Computed values

crystal, space group, case, functional, bulk modulus [GPa]
Fe1 O3 Y1, "R3c, no. 161", -, DFT-r2SCAN, 147
Mn1 N3 V2, "Amm2, no. 38", -, DFT-PBEsol, 289
Fe1 Pd2 Pt1, "P4/mmm, no. 123", -, DFT-r2SCAN, 206
Be7 Co2 Ga3 Pt8, "Pmmm, no. 47", spin polarisation off, DFT-r2SCAN, 214
Ba1 Sb12 V4, "Im-3, no. 204", -, DFT-r2SCAN, 64
Fe2 Mg1 Nb1 P2, "P4/nmm, no. 129", -, DFT-r2SCAN, 134
C1 Ir6 Ta2, "Fm-3m, no. 225", -, DFT-r2SCAN, 331
O25 P12, "Pmn21, no. 31", -, r²SCAN+rVV10, 47
Na2CuO2, Cmc21, -, r²SCAN+U, 75
B1 Li1 O2, "Pna21, no. 33", -, DFT-r2SCAN, 169
Cu2ZnO2, P212121, -, r²SCAN+rVV10, 41
Cr25Ge3, P-4m2, -, DFT-r2SCAN, 70